Compound	Symmetry	Method	Result
Y2TiRh4As3	P-4m2	r2SCAN	σ_abs/V for a small spherical nanoparticle in water at λ = 400–700 nm 12 μm²/μm³; σ_abs/V for a small spherical nanoparticle in water at λ = 700–1350 nm 4.8 μm²/μm³
Y3AgGeS7	P63	r2SCAN	K/G 2.16; longitudinal elastic wave velocity (v_l) 4.95 km/s; shear-wave speed c_s 2.65 km/s; average acoustic velocity 2.96 km/s; T_D 320 K; theoretical minimum κ_L 0.75 W m⁻¹ K⁻¹
VSe2 (vanadium(IV) selenide)	R-3m	r²SCAN+rVV10	ρλ along the worst axis 900 ×10⁻¹⁶ Ω m²; spin polarization of the current -64 %
C10H8I4N2Pd	P21/c	r²SCAN+rVV10	per-atom electron population of the occupied N(2p) states 3.5; barycentre of the filled part of the N 2p band referenced to the valence band edge E_v -5.94 eV; per-atom electron population of the occupied H(1s) states 0.7; barycentre of the filled part of the H 1s band referenced to the valence band edge E_v -6.65 eV; per-atom electron population of the occupied Pd(4d) states 8.9; barycentre of the filled part of the Pd 4d band referenced to the valence band edge E_v -1.86 eV
Ta2Ni3Rh3	Pmmm	r2SCAN	d_NN(Ni–Ni) 2.63 angstrom; Ni–Rh nearest-neighbor distance 2.63 angstrom; Ta–Rh nearest-neighbor distance 2.63 angstrom
Zr2PdSb	P2_1/m	r2SCAN	calculated band gap with SOC 0.00 eV
Ba2IrSi	R3m	r²SCAN+rVV10	per-atom electron population of the occupied Ba(5p) states 6.0; mean energy of the filled barium 5p states measured from the Fermi level -13.97 eV; per-atom electron population of the occupied Ir(5d) states 8.4; mean energy of the filled iridium 5d states measured from the Fermi level -2.70 eV; per-atom electron population of the occupied Si(3p) states 3.3; mean energy of the filled silicon 3p states measured from the Fermi level -3.03 eV
Pt3Al	I4/mcm	r2SCAN	compression modulus 240 GPa